Computed values

1. zinc-blende GaP (F-43m), Cu on Ga's site, charge -1, spin 1/2, about C1 symmetry, nucleus: Cu with 4 P at 2.29 to 2.30 Å, part of the defect and with the most spin: DD-PBE0 on HSE06 geometries local spin population from Voronoi analysis 0.252 electrons
2. hexagonal La$_{2}$O$_{3}$ (No. 164), Cu-for-La substitution (CuLa), charge +1, spin 1/2, about C1 symmetry, nucleus: La with 7 O at 2.26 to 2.80 Å, 2.75 Å from the atom with the most spin: PBEsol on HSE06 geometries (remark: a lower, rearranged state exists) local spin population from Voronoi analysis -0.006 electrons
3. Si, Cr interstitial neighboring Ga on a lattice site ($\mathrm{Cr_{i}}$–$\mathrm{Ga_{Si}}$), charge +1, spin 2, about Cs symmetry, nucleus: Si with 3 Si at 2.35 to 2.38 Å, 1 Ga at 2.53 Å and 1 Cr at 2.66 Å, 2.66 Å from the atom with the most spin, mean of 2 alike: PBEsol on HSE06 geometries local spin population from Voronoi analysis 0.038 electrons
4. MgO, Cu-for-Mg substitution (CuMg), charge 0, spin 1/2, about D4h symmetry, nucleus: Cu with 6 O at 2.03 to 2.16 Å, part of the defect and with the most spin: r²SCAN on HSE06 geometries local spin population from Voronoi analysis 0.686 electrons
5. GaAs, Ti interstitial ($\mathrm{Ti_{i}}$), charge +1, spin 3/2, about Td symmetry, nucleus: Ga with 4 As at 2.45 to 2.46 Å, 6.21 Å from the atom with the most spin, mean of 12 alike: PBEsol on HSE06 geometries local spin population from Voronoi analysis 0.002 electrons
6. monoclinic ZrO2 (P21/c), Os on Zr's site, charge -3, spin 1/2, about C1 symmetry, nucleus: Zr with 7 O at 2.10 to 2.25 Å, 2.9 Å from the atom with the most spin: DFT-HSE06 (remark: this charge is never the stable one) local spin population from Voronoi analysis -0.033 electrons, s-projected spin magnetization within the atom's PAW sphere -0.003 electrons, integrated d spin density inside the atomic PAW sphere -0.023 electrons
7. rutile TiO$_{2}$, O-site vacancy neighboring a Mg-for-Ti substitution (VO–MgTi), charge -1, spin 1/2, about C1 symmetry, nucleus: Ti with 6 O at 1.92 to 2.00 Å, 3.58 Å from the atom with the most spin, mean of 2 alike: DD-PBE0 on HSE06 geometries local spin population from Voronoi analysis 0.021 electrons
8. alpha-Al$_{2}$O$_{3}$, Ag-for-Al substitution (AgAl), charge 0, spin 1, about C3 symmetry, nucleus: Ag with 6 O at 2.04 to 2.13 Å, part of the defect and with the most spin: DD-PBE0 on HSE06 geometries local spin population from Voronoi analysis 0.877 electrons
9. wurtzite GaN (P63mc), B on Ga's site next to Mn on Ga's site, charge -1, spin 5/2, about C1 symmetry, nucleus: Mn with 4 N at 2.07 to 2.12 Å, part of the defect and with the most spin: r²SCAN on HSE06 geometries local spin population from Voronoi analysis 4.487 electrons
10. cubic Y2O3 (Ia-3), Ca on Y's site next to Hf on Y's site, charge -1, spin 1/2, on the Y site with 6 O at a mean 2.28 Å and the Y site with 6 O at a mean 2.28 Å, about C1 symmetry, nucleus: Y with 6 O at 2.24 to 2.38 Å, 3.79 Å from the atom with the most spin: r²SCAN on HSE06 geometries local spin population from Voronoi analysis 0.126 electrons
11. ZrHfO$_{4}$ (No. 7), O-site vacancy neighboring a La-for-Hf substitution (VO–LaHf), polar orthorhombic phase, Hf and Zr in alternate (001) planes, charge 0, spin 1/2, on the O site with 2 Hf and 1 Zr at a mean 2.11 Å, about C1 symmetry, nucleus: Hf with 6 O at 2.03 to 2.22 Å, 3.6 Å from the atom with the most spin: r²SCAN on HSE06 geometries local spin population from Voronoi analysis 0.143 electrons
12. 4H-SiC (P63mc), Be on Si's site next to interstitial F, 4H polytype, charge 0, spin 1/2, on the hexagonal site of Si, about Cs symmetry, nucleus: Si with 4 C at 1.84 to 1.89 Å, 1.84 Å from the atom with the most spin: r²SCAN on HSE06 geometries local spin population from Voronoi analysis 0.006 electrons
13. diamond-cubic Ge (Fd-3m), Bi on Ge's site next to C on Ge's site, at the measured lattice, charge 0, spin 1/2, about C3v symmetry, nucleus: Ge with 3 Ge at 2.43 Å and 1 Bi at 2.72 Å, 4.47 Å from the atom with the most spin, mean of 3 alike: r²SCAN on HSE06 geometries local spin population from Voronoi analysis 0.080 electrons
14. alpha-quartz SiO$_{2}$, Cu interstitial neighboring a Sn-for-Si substitution ($\mathrm{Cu_{i}}$–$\mathrm{Sn_{Si}}$), charge +2, spin 1/2, about C1 symmetry, nucleus: Sn with 4 O at 1.86 to 2.00 Å, part of the defect, 2.98 Å from the atom with the most spin: r²SCAN on HSE06 geometries local spin population from Voronoi analysis 0.000 electrons
15. rutile SnO2 (P42/mnm), Mo on Sn's site, charge 0, spin 1, about C2h symmetry, nucleus: Sn with 6 O at 2.05 to 2.07 Å, 3.72 Å from the atom with the most spin, mean of 2 alike: PBEsol on HSE06 geometries (remark: not a gapped ground state in this method) local spin population from Voronoi analysis 0.007 electrons
16. HfSiO$_{4}$ (No. 141), Ti-for-Hf substitution neighboring a Si-on-Hf antisite (TiHf–SiHf), charge +1, spin 1/2, about C1 symmetry, nucleus: Si with 4 O at 1.56 to 1.68 Å, 1.68 Å from the atom with the most spin: DD-PBE0 on HSE06 geometries local spin population from Voronoi analysis -0.011 electrons